Calculated properties

r2SCAN predicts that Y4GeTe3 (space group Pm-3m) has a D_calc of 5.93 g/cc, an energy relative to the most stable decomposition products of 74 meV atom⁻¹, a cohesive energy E_c of 4.85 eV atom⁻¹ and a N(E_F) of 0.33 per eV per atom.
Measurements on Ag3Sn (Pmmn) find a density of 9.83 g/cm³ (aged filings). r2SCAN gives Ag3Sn (space group I4/mmm) a D_calc of 9.71 g/cc, an energy relative to the most stable decomposition products of 43 meV atom⁻¹, a cohesive energy E_c of 2.91 eV atom⁻¹ and a N(E_F) of 0.30 per eV per atom.